With AFQMC on cohesion (with the RPA's size correction), we obtain for Cu4ZnS3 [C2, #5] an AFQMC cohesive energy of 3.47 eV per atom and a proportion of the cohesion energy arising from correlation effects of 52 %.
Calculations on GaNbO4 [C2/m, #12] with AFQMC on cohesion (with the RPA's size correction) yield an AFQMC cohesive energy of 6.01 eV per atom and a proportion of the cohesion energy arising from correlation effects of 40 %.
With AFQMC on cohesion (with the RPA's size correction), we obtain for Rb2Mg3GeP4 [C222, #21] an AFQMC cohesive energy of 3.07 eV per atom and a proportion of the cohesion energy arising from correlation effects of 46 %.
Calculations on LiBC [P63/mmc, #194] with AFQMC on cohesion (with the RPA's size correction) yield an AFQMC cohesive energy of 5.49 eV per atom and a proportion of the cohesion energy arising from correlation effects of 27 %.